First-principles data

Task: estimate the r²SCAN+rVV10 result for HNEtMe adsorbed on Ir(111), with a quarter layer of O in fcc hollows (2×2) (adsorbed as the whole molecule, 0.98 per square nanometre).
Answer: shortest bond from adsorbate N to surface Ir 2.20 Å, largest change in C-N bond length on adsorption 0.044 Å and largest change in C-H bond length on adsorption -0.015 Å